Simulation summary

formula & symmetry & system & theory & remark & surface energy [J m-2] \\
\hline
La6P5S & C2/m & (010) surface, 18.9 Å film & optB88-vdW & doubtful: it includes the strain energy of another functional's geometry & 1.53 \\
CsRb4F5 & C2/m & (010) surface, 8.0 Å film & r²SCAN & - & 0.35 \\